First-principles data

KNaGe$_{2}$H$_{6}$ (Pm) by PBEsol+D3(BJ) → calculated VBM–CBM gap 2.01 eV
Na2InSbIBr5 (P1) by DFT (r2SCAN) → calculated VBM–CBM gap 1.96 eV
cesium dibromoiodide (P6$_{3}$/mmc) by hybrid DFT (HSE06) → calculated VBM–CBM gap 3.23 eV
Mn$_{2}$RuAl$_{2}$Ga (I4mm) by DFT (r2SCAN) → calculated VBM–CBM gap 0.00 eV
CuZn$_{2}$Al (Pmmn) by DFT (LDA) → calculated VBM–CBM gap 0.00 eV
NiAs-type magnesium selenide by DFT (LDA) → calculated VBM–CBM gap 2.17 eV [expt.: MgSe (zinc blende, F-43m): band gap = 4.05 eV (300 K)]
monoclinic HfO2 (P21/c) by r²SCAN+rVV10 → calculated VBM–CBM gap 4.59 eV [expt.: band gap = 5.8 eV (monoclinic)]
TaNi2As2 (P-3m1), on the lattice of HfNi2As2 by r²SCAN+rVV10 → calculated VBM–CBM gap 0.00 eV
Ca$_{3}$PN$_{3}$ (P4/mmm) by HSEsol → calculated VBM–CBM gap 0.00 eV
VPdSi (P6$_{3}$/mmc) by vdW-DF-cx → calculated VBM–CBM gap 0.00 eV
HfTiSe4 (Pmn21) by DFT (PBEsol) → calculated VBM–CBM gap 0.00 eV
MoRh (P2/m) by HISS → calculated VBM–CBM gap 0.00 eV [expt.: MoRh (phase not stated): band gap = 0 eV (a metal, no gap)]